Simulation summary

compound & space group & system & theory & remark & E$_{m}$ at -2% biaxial (001) in-plane strain [eV] \\
\hline
monoclinic ZrO2 & P21/c & Ta migration by the interstitial mechanism, path: the lowest for long-range travel along one line, charge +2 & DFT-r2SCAN & a rival form or path lies close; the supercell may bias an open shell's anisotropy; a doubtful electronic state; it may have changed its form; not checked against measurements & 2.705 \\